First-principles data

Q: What does HLE16 give for zinc cadmium tin oxide (ZnCdSn3O8) in #8?
A: The calculated band gap is 2.60 eV.

Q: What does DFT-LDA give for intermetallic ScTa2Fe3 in #123?
A: The calculated band gap is 0.00 eV.

Q: What does DSH give for lithium nitrate (LiNO3) in #155?
A: The calculated band gap is 7.96 eV.

Task: estimate the BEEF-vdW result for Sn3SSe3Te2 in #156 (using the Zr3SSe3Te2 cell parameters).
Answer: calculated band gap 0.00 eV

Q: What does optB88-vdW give for Si2CGe in P-4m2?
A: The calculated band gap is 0.00 eV.

Q: What does HSE06+D3(BJ) give for SnHf2SSe5 in #156 (+2.4% axial strain along [11-20] at fixed cross-section)?
A: The calculated band gap is 1.03 eV.

Task: estimate the MN12-SX result for Ga2SSe2 in #44.
Answer: calculated band gap 2.45 eV

Q: What does r²SCAN give for intermetallic AuAg2Zn in #139 (using the AuCu2Zn cell parameters)?
A: The calculated band gap is 0.00 eV.

Task: estimate the HSE result for AlGaTe3 in Cc (+1% biaxial strain in the (100) plane).
Answer: calculated band gap 1.22 eV

Task: estimate the HSE result for AlGa2As2P in #8.
Answer: calculated band gap 1.93 eV

Q: What does HSE give for B2 RhSc in #221?
A: The calculated band gap is 0.00 eV.
In experiments on it, the band gap is 0 eV (CsCl type, a metal, no gap).

Q: What does r²SCAN give for Zn3PI3 in #6?
A: The calculated band gap is 2.50 eV.

Task: estimate the GGA-PBEsol result for ordered W0.5Mo0.5Si1.75Ge0.25 in #107.
Answer: calculated band gap 0.00 eV

Q: What does CAM-B3LYP give for In3AlAs2Sb2 in Cmm2 (-1% uniaxial strain along [010])?
A: The calculated band gap is 2.84 eV.

Task: estimate the HSE result for intermetallic FePd2Cu in #123 (-0.75% axial strain in the [001] direction).
Answer: calculated band gap 0.00 eV

Task: estimate the PBE0 result for beryllium mercury selenide (BeHg4Se5) in #82 ((001)-plane biaxial strain: +2%, cell clamped out of plane).
Answer: calculated band gap 1.07 eV

Q: What does B3LYP give for strontium hexafluorosilicate (SrSiF6) in #148?
A: The calculated band gap is 9.48 eV.

Task: estimate the TPSS result for chalcopyrite-type CuPN2.
Answer: calculated band gap 1.86 eV

Q: What does HSE give for rock-salt InN in Fm-3m (+1% uniaxial strain along [111], other dimensions held)?
A: The calculated band gap is 0.94 eV.
In experiments on unstrained InN (P63mc), the band gap is 0.7 eV (approximate).

Q: What does HSE give for strontium silver nitride (Sr4Ag2N) in #139?
A: The calculated band gap is 0.00 eV.

Q: What does HISS+SOC give for Ga3AsSb2 in P3m1 (at 8 GPa)?
A: The calculated band gap is 0.42 eV.

Q: What does HISS give for MgSrOTe in #186?
A: The calculated band gap is 3.49 eV.

Task: estimate the HSE result for ordered Mg0.2Cd0.4Hg0.4Se in #119.
Answer: calculated band gap 0.98 eV

Q: What does HSE give for palladium nickel germanide (PdNiGe) in #129 ((110) biaxial strain, ε = +1.5%)?
A: The calculated band gap is 0.00 eV.